DFT results

Formula & Space group & Case & Functional & Result \\
\hline
Sc5Co4Sn & P4/mmm & (110) surface, 8.7 Å film & hybrid DFT (HSE06) & near-Fermi-level density of states (DOS, window half-width ≈ 0.2 eV) 0.355 states/eV per atom; spin polarization near the Fermi level 3.51 % \\
Pd5Se & C2/m & (010) surface, 6.5 Å film & DFT (r2SCAN) & near-Fermi-level density of states (DOS, window half-width ≈ 0.2 eV) 0.810 states/eV per atom \\
orthorhombic BNi$_3$ & Cmcm & - & DFT-PBEsol & near-Fermi-level density of states (DOS, window half-width ≈ 0.2 eV) 0.670 states/eV per atom; Voigt–Reuss–Hill shear modulus 73.50 GPa; isotropic Young's modulus in the Voigt–Reuss–Hill (VRH) scheme 200.5 GPa; Poisson's ratio (Voigt–Reuss–Hill average) 0.364; aggregate compressional wave velocity V$_P$ 6.349 km s⁻¹; S-wave velocity of the polycrystalline material 2.933 km s⁻¹ \\
tetragonal Ga$_2$Ti$_5$Zn & I4/mmm & (1 0 0) facet, 9.9 Å film & DFT (r2SCAN) & near-Fermi-level density of states (DOS, window half-width ≈ 0.2 eV) 1.065 states/eV per atom \\